Simulation summary

Calculations on olivine-type Mg2SiS4 with r2SCAN yield a crystallographic density Dx of 2.44 g cm⁻³, a decomposition energy (negative if stable) of -45 meV atom⁻¹ and a cohesion energy of 4.16 eV per atom.

With r²SCAN+U, we obtain for MgRu2O6 (P42/mnm) a crystallographic density Dx of 5.59 g cm⁻³ and a decomposition energy (negative if stable) of -19 meV atom⁻¹.

With r2SCAN, we obtain for Tm5ZrIr6 intermetallic (Cmmm) a crystallographic density Dx of 15.49 g cm⁻³, a decomposition energy (negative if stable) of 7 meV atom⁻¹ and a DOS at EF of 0.28 per eV per atom.

With r2SCAN, we obtain for Sc16Al47Si (scandium aluminum silicide) (I4/mmm) a crystallographic density Dx of 3.08 g cm⁻³, a decomposition energy (negative if stable) of 5 meV atom⁻¹, a cohesion energy of 4.19 eV per atom and a DOS at EF of 0.30 per eV per atom.

Calculations on PbO (lead oxide) (Fm-3m) (no spin) with r2SCAN yield a crystallographic density Dx of 10.45 g cm⁻³, a cohesion energy of 3.83 eV per atom and a DOS at EF of 0.013 per eV per atom. In experiments on PbO (phase not stated), the density is 9.6 g/cm³ and the cohesive energy is 3.428 eV per atom (standard enthalpy of atomisation at 298 K).

With r2SCAN, we obtain for Ca5Pt2 intermetallic (C2/c) a crystallographic density Dx of 4.82 g cm⁻³, a decomposition energy (negative if stable) of -5 meV atom⁻¹, a cohesion energy of 3.85 eV per atom and a DOS at EF of 0.53 per eV per atom.

With PBEsol, we obtain for Ti2GeSi3 (Pmmn) a crystallographic density Dx of 4.87 g cm⁻³, a decomposition energy (negative if stable) of 11 meV atom⁻¹ and a DOS at EF of 0.24 per eV per atom.

With r²SCANh, we obtain for La7BiInAl7O24 (P1) a crystallographic density Dx of 6.89 g cm⁻³ and a decomposition energy (negative if stable) of 47 meV atom⁻¹.